With DFT-r2SCAN, we obtain for the (112) face of tetragonal CeNi<sub>2</sub>B<sub>2</sub>C (cerium nickel borocarbide) [I4/mmm] a γ<sub>surf</sub> of 1.5 J m⁻².
Calculations on the orthorhombic NiAcGe<sub>2</sub>(110) surface [Cmcm] (no spin) with DFT-r2SCAN yield a γ<sub>surf</sub> of 1.1 J m⁻².